First-principles data

r2SCAN+rVV10 gives the Al<sub>20</sub>Pt<sub>6</sub>RhLi<sub>9</sub> (10-3) surface [C2/m, monoclinic] a work function of 3.69 eV. DFT-r2SCAN predicts that the GaZr (131) surface [Cmcm, orthorhombic] has a work function of 3.84 eV.